Simulation summary

α-cristobalite SiO2(101) with 4.9 single silanols per nm², band of the O-H stretch of OH bonded to Si (the higher in wavenumber of 2 such; one mode per cell) at the reacting site after the step O-SiMe3* + Si2Cl6 → O-Si(SiCl3)Cl2* + SiMe3Cl (earlier: SiMe3(NMe2) binds at O-H and loses NMe2 as HNMe2; SiCl3 = trichlorosilyl), 1.6 nm² cell / r2SCAN+rVV10 (remark: the product may have lower forms) / mean bond length ⟨r⟩ of the stretching bonds 0.960 Å / longitudinal Cartesian force constant between the bonded atoms 50.4 eV/Å²